Simulation summary

With LDA, we obtain for HfPtSe4 (P2/m) (remark: doubtful: it includes the strain energy of another functional's geometry) a formation energy per atom of -0.77 eV/atom.